First-principles data

With transition-state theory on r2SCAN+rVV10, we obtain for the reaction In(CH3)2* + H* → InCH3* + CH4(g) (elimination from an adsorbed fragment; the group's CH3 leaves with the other site's H) at two bonded surface atoms (Ga-H and N-In(CH3)2) on otherwise bare GaN(10-10) (1.32 nm² simulation cell) (remark: not checked against measurements; the surface rearranged as it relaxed) a log10 of the rate constant in s⁻¹ at 700 °C of 1.1, a log10 of the rate constant in s⁻¹ at 900 °C of 3.2 and a log10 of the rate constant in s⁻¹ at 1100 °C of 4.8.
With PBEsol on r2SCAN+rVV10 geometries, we obtain for a ferroelectric Pca2_1 Hf0.5Zr0.5O2(001) film sandwiched between Ti-terminated TiN(111) electrodes under short-circuit conditions (8 cation planes thick, ordered alloy, rock-salt TiN strained to fit the film, abrupt single-domain model, polarization counted from cubic fluorite, with Sc in place of all the outermost cations and 1/2 O removed for each outermost cation at its top interface) (remark: not checked against measurements; a band edge may be pinned at the Fermi level; electrons in the film probably pin an interface's barrier; such voltages were far off in lab checks, mostly with the wrong sign) a (φn^top − φn^bottom)/e at zero displacement field of 0.70 V.
Calculations on the reaction GaMe3 → GaMe2* + Me* (dissociative adsorption) on monoclinic HfO2(-111), bare (computational cell spanning 1.31 nm^2) with RPBE//r2SCAN+rVV10 (remark: not checked against measurements) yield an adsorption energy prior to reaction (negative values indicate binding) of -0.06 eV and a reaction energy ΔEr with respect to the isolated reactants of 0.20 eV.
With r2SCAN, we obtain for Zn2SnO4 (P4122) with 6.25% Si substitution for Zn (1.5×10²¹ cm⁻³) (periodic supercell, dopant charge state q = 0, site next to 4 O, undoped r2SCAN cell parameters, site point group 2, SOC not included) (remark: not checked against measurements; another form is close in energy, and other methods may prefer it) a Fermi energy referenced to the CBM (RBA, dopant-free host, same electron density) of 1.912 eV and a D(EF) for rigid bands of the pure host at matched electron density of 3.6e+21 per eV per cm³.